Crystal & Space group & System & Functional & Remark & Result \\
\hline
4H-SiC & - & nearest-neighbor B_C–S_C pair, in its lowest form at each charge & r2SCAN meta-GGA & its two charges lie on unlike sites or axes; not checked against measurements & (+/0) level relative to the valence band maximum 2.36 eV; shift per unit pressure of the (+1/0) defect level measured from the valence band edge, ET − EV 4 meV/GPa; pressure coefficient of the energy separation from the (+1/0) level up to the CBM -2 meV/GPa \\
reaction Rh(cod)(Cp)* + H* → Rh(cod)* + CpH* on Rh(211) & - & cod: 1,5-cyclooctadiene & harmonic transition-state theory on rev-vdW-DF2 & this method missed its lab check on barriers; an adsorbate's ring lies on the surface, and has nearly left its metal; the saddle is only one stage's, and another may be higher; a lower path, on which other bonds change too, may exist; DFT didn't follow the whole path & log10 of the forward rate constant in site⁻¹ s⁻¹ at 200 °C and unit coverages 2.0; log10 of the forward rate constant in site⁻¹ s⁻¹ at 300 °C and unit coverages 4.0; log10 of the forward rate constant in site⁻¹ s⁻¹ at 400 °C and unit coverages 5.3 \\
rhombohedral LaAlO3 & R-3c & N on O's site next to N on O's site, in its lowest form at each charge & HSE06 hybrid DFT & rough, as the host's stress is far from linear; depends on the cell's size; not checked against measurements & hydrostatic strain-induced shift in formation energy for charge state q = +4 at ΔV/V = -1.5%, with EF at the valence band maximum 371 meV; hydrostatic strain-induced shift in formation energy for charge state q = +4 at ΔV/V = +1.5%, with EF at the valence band maximum -378 meV; formation enthalpy change of the defect in charge state +4 with +2% equibiaxial strain in the (001) plane, Fermi energy at the valence-band edge -194 meV; formation energy at -1% strain under [100] uniaxial stress relative to the unstrained crystal, charge state +4, energetically most favourable orientation, Fermi level at the valence band maximum 399 meV \\
single Mo adatom at a B step (with a triangular microfacet) of fcc Co(111) & - & - & RPBE & the adatom is metastable, as it's lower once it enters or rearranges the surface; functionals disagree on its spin & energy change on moving from the terrace to the foot of the step -0.426 eV \\
CHOH adsorbed on Ru(0001) precovered with 5.9 Cl per nm² & - & 1.02 nm² cell & RPBE//rev-vdW-DF2 & the same calculation in rev-vdW-DF2 missed its lab check on clean surfaces; an adsorbed state may be short-lived & formation energy (gas-phase references: CH4, H2O, H2) 2.33 eV; adsorption energy relative to that on the clean surface (positive = destabilized) 0.35 eV \\
bimolecular gas-phase exchange ScH2Cl + AlH3 → ScH3 + AlH2Cl & - & - & ωB97M-V//ωB97X-D3(BJ) & not checked against measurements & ΔH_rxn at 298 K 64.7 kJ/mol; Gibbs free energy change for the reaction at 100 °C and 1 bar 65.2 kJ/mol; Gibbs free energy change for the reaction at 200 °C and 1 bar 65.3 kJ/mol; Gibbs free energy change for the reaction at 300 °C and 1 bar 65.3 kJ/mol; Gibbs free energy change for the reaction at 400 °C and 1 bar 65.4 kJ/mol \\
gaseous CrCp(CO)(NO)⁺ & - & doublet, cation of: carbonyl(cyclopentadienyl)(nitrosyl)chromium & PBE0-D3(BJ)//ωB97X-D3(BJ) & a ground state's spin is unsure & electronic energy of the sextet relative to the doublet 0.46 eV \\
Sn-doped InN (P63mc, 6.25% of In sites substituted, 2.0×10²¹ cm⁻³) & - & periodic array of neutral dopants, at the undoped r2SCAN lattice, no spin-orbit coupling & LAK on r²SCAN geometries & the same calculation in HSE06 missed its lab check & computed ΔEg (undoped host, same electron density, jellium background) -0.041 eV; absorption-edge upshift ΔE (undoped host + jellium, same electron concentration n) 2.250 eV; optical effective mass of the undoped host with the same number of electrons added in a jellium background 0.556 m₀; bare free-carrier plasmon energy of the impurity-free host with the same number of added electrons in jellium 2.23 eV \\